Computed values

[r²SCAN] ordered Ge0.4Si0.6 (space group C2/m), (001) surface, H-capped slab of thickness 5.4 Å: E_vac − E_CBM = 3.0 eV
[PBE+D3(BJ)] Ti2CO2 (space group I-4m2), free-standing 2D crystal, 3 layers thick: E_vac − E_CBM = 5.8 eV
[HSE06@PBE] γ-Y2Si2O7 (space group P21/c), (010) surface, 5.4 Å film: E_vac − E_CBM = 2.1 eV
[PBEsol+D3] Ga2Al3AsSb4 (space group R3m), (11-20) surface, 8.6 Å film: E_vac − E_CBM = 4.0 eV
[GGA-PBE] ilmenite magnesium metastannate, (11-20) surface, slab thickness = 10.6 Å: E_vac − E_CBM = 5.5 eV
[r2SCAN+D3(BJ)] TlRbTe (space group Pnma), (010) surface, slab thickness = 10.2 Å: E_vac − E_CBM = 2.3 eV
[r2SCAN+rVV10] GeSb2SeTe3 (space group R3m), free-standing 2D crystal, 1 layer thick (remark: doubtful): E_vac − E_CBM = 5.2 eV
[GGA-PBEsol] wurtzite indium(III) antimonide (space group P6_3mc), (11-20) surface, slab thickness = 6.9 Å: E_vac − E_CBM = 4.3 eV [experiment: InSb (cubic, F-43m): electron affinity 4.59 eV]
[PBE+D3(BJ)] 1T-hafnium diselenide (space group P-3m1), free-standing 2D crystal, 3 layers thick: E_vac − E_CBM = 5.1 eV
[LDA] SnGeSi4 (space group Imm2), (010) surface, H-capped slab of thickness 8.0 Å: E_vac − E_CBM = 3.5 eV
[r²SCAN] Al2ScLaO6 (space group Imm2), (100) surface, slab thickness = 5.3 Å (remark: doubtful: the cells may differ in a second way, such as a distortion that only some of them made, so their differences needn't come from the stated change): E_vac − E_CBM = 1.4 eV
[HSE] Si4H, free-standing 2D crystal, outermost H replaced by Br: E_vac − E_CBM = 4.4 eV